Computed values

SnPbSi2O8 (Pm)
functional: vdW-DF-cx
computed min. direct gap: 0.657 eV